DFT results

Within LDA, In₄NAs₂Sb (space group R3m) is found to have a D(E) averaged from about 0.4 eV below to about 0.4 eV above EF of 0.138 states/eV per atom.
Within HSE06, substitutional scandium on the strontium site in SrLaCu₂As₂ (space group P-3m1) (1 in every 4 substituted) is found to have a D(E) averaged from about 0.4 eV below to about 0.4 eV above EF of 0.367 states/eV per atom.